Computed values

Zr4AlCdC2 (P-6m2) by PET-MAD-S 1.6 (machine-learned potential) -> Hill shear modulus 60.23 GPa, Young's modulus (Voigt–Reuss–Hill average) 152.8 GPa, second-order elastic constant C11 232.6 GPa, second-order elastic constant C12 53.24 GPa, second-order elastic constant C13 58.00 GPa, second-order elastic constant C33 189.1 GPa
Al₅ScIn₂N₈ (Cm) by PET-OMAD-S (machine-learned potential) -> Hill shear modulus 79.42 GPa, Young's modulus (Voigt–Reuss–Hill average) 206.0 GPa, Poisson's ratio (Voigt–Reuss–Hill average) 0.297, longitudinal wave speed cL in a polycrystal 7.820 km s⁻¹, transverse elastic wave velocity in the polycrystal 4.205 km s⁻¹, elastic Debye temperature θD 609.7 K
In₂NiIr₂Zr₃Mg (Amm2) by SevenNet-0 (machine-learned potential) (remark: doubtful: it relaxed to a cell whose proportions differ from the given one's by over 8%) -> Hill shear modulus 20.96 GPa, Young's modulus (Voigt–Reuss–Hill average) 59.34 GPa, Poisson's ratio (Voigt–Reuss–Hill average) 0.415, longitudinal wave speed cL in a polycrystal 3.905 km s⁻¹, transverse elastic wave velocity in the polycrystal 1.487 km s⁻¹, elastic Debye temperature θD 188.6 K
BiAu₂AgBa₄ (R3m), R3m-ordered, unlike-pair fraction 75% by PET-OMat-S (machine-learned potential) -> Hill shear modulus 9.49 GPa, Young's modulus (Voigt–Reuss–Hill average) 25.21 GPa, highest Γ-point phonon frequency of the simulation cell 89.27 cm^-1, relative energy vs. R-3m ordering -0.310 meV atom⁻¹, Poisson's ratio (Voigt–Reuss–Hill average) 0.328, longitudinal wave speed cL in a polycrystal 2.255 km s⁻¹
Ta2RuSi2 (P4/mbm) by r2SCAN meta-GGA -> Hill shear modulus 135.1 GPa, Young's modulus (Voigt–Reuss–Hill average) 339.8 GPa, second-order elastic constant C11 429.4 GPa, second-order elastic constant C12 169.6 GPa, second-order elastic constant C13 144.2 GPa, second-order elastic constant C33 346.7 GPa
Al₄Fe₅Ge (P4/mmm) by r2SCAN meta-GGA (remark: doubtful) -> Hill shear modulus 77.19 GPa, Young's modulus (Voigt–Reuss–Hill average) 196.1 GPa, second-order elastic constant C11 248.3 GPa, second-order elastic constant C12 147.5 GPa, second-order elastic constant C13 103.2 GPa, second-order elastic constant C33 148.4 GPa
AuRh₃ (Pm-3m) by MACE-MPA-0 (machine-learned potential) -> Hill shear modulus 89.79 GPa, Young's modulus (Voigt–Reuss–Hill average) 235.2 GPa, second-order elastic constant C11 284.6 GPa, second-order elastic constant C12 167.1 GPa, second-order elastic constant C44 119.3 GPa, Poisson's ratio (Voigt–Reuss–Hill average) 0.310
TaPdF₆ (Fm-3m) by SOGGA -> Hill shear modulus 1.29 GPa, Young's modulus (Voigt–Reuss–Hill average) 3.81 GPa, second-order elastic constant C11 40.30 GPa, second-order elastic constant C12 38.26 GPa, second-order elastic constant C44 1.50 GPa, Poisson's ratio (Voigt–Reuss–Hill average) 0.484
Co5Cu2Al7 (P4/mmm) by MACE-MPA-0 (machine-learned potential) -> Hill shear modulus 85.54 GPa, Young's modulus (Voigt–Reuss–Hill average) 219.7 GPa, second-order elastic constant C11 256.2 GPa, second-order elastic constant C12 123.4 GPa, second-order elastic constant C13 137.9 GPa, second-order elastic constant C33 219.6 GPa
AlZr₂C MAX phase (P6₃/mmc) by SevenNet-0 (machine-learned potential) -> Hill shear modulus 45.41 GPa, Young's modulus (Voigt–Reuss–Hill average) 121.1 GPa, second-order elastic constant C11 169.6 GPa, second-order elastic constant C12 80.73 GPa, second-order elastic constant C13 99.11 GPa, second-order elastic constant C33 198.3 GPa
Hg₃CdSTe₃ (Pmm2) by Stillinger-Weber (force field) -> Hill shear modulus 17.36 GPa, Young's modulus (Voigt–Reuss–Hill average) 46.28 GPa, Poisson's ratio (Voigt–Reuss–Hill average) 0.333, longitudinal wave speed cL in a polycrystal 3.043 km s⁻¹, transverse elastic wave velocity in the polycrystal 1.523 km s⁻¹, elastic Debye temperature θD 161.4 K
RhRuTi₆ (I4/mmm) by PET-OMat-S (machine-learned potential) -> Hill shear modulus 61.77 GPa, Young's modulus (Voigt–Reuss–Hill average) 161.3 GPa, second-order elastic constant C11 208.1 GPa, second-order elastic constant C12 112.4 GPa, second-order elastic constant C13 103.9 GPa, second-order elastic constant C33 191.7 GPa
In₄P₂NSb (Pmm2) by r2SCAN meta-GGA -> Hill shear modulus 32.04 GPa, Young's modulus (Voigt–Reuss–Hill average) 83.04 GPa, Poisson's ratio (Voigt–Reuss–Hill average) 0.296, theoretical Vickers hardness (Hv, empirical model) 4.838 GPa, longitudinal wave speed cL in a polycrystal 4.471 km s⁻¹, transverse elastic wave velocity in the polycrystal 2.407 km s⁻¹
BiNdSbO₄Cl (I4/mmm) by MACE-MPA-0 (machine-learned potential) -> Hill shear modulus 19.57 GPa, Young's modulus (Voigt–Reuss–Hill average) 53.97 GPa, second-order elastic constant C11 201.5 GPa, second-order elastic constant C12 48.00 GPa, second-order elastic constant C13 33.79 GPa, second-order elastic constant C33 89.80 GPa
Pt3Co3Ni4 (P3m1) by MACE-MPA-0 (machine-learned potential) -> Hill shear modulus 66.38 GPa, Young's modulus (Voigt–Reuss–Hill average) 180.7 GPa, second-order elastic constant C11 370.6 GPa, second-order elastic constant C12 178.3 GPa, second-order elastic constant C13 137.7 GPa, second-order elastic constant C33 315.4 GPa
HgPb₃Te₄ (P1), P1-ordered, unlike-pair fraction 46% by GFN1-xTB (tight binding) (remark: doubtful) -> Hill shear modulus 43.70 GPa, Young's modulus (Voigt–Reuss–Hill average) 112.2 GPa, highest Γ-point phonon frequency of the simulation cell 160.8 cm^-1, relative energy vs. C2/m ordering 1.961 meV atom⁻¹, Poisson's ratio (Voigt–Reuss–Hill average) 0.284, longitudinal wave speed cL in a polycrystal 3.929 km s⁻¹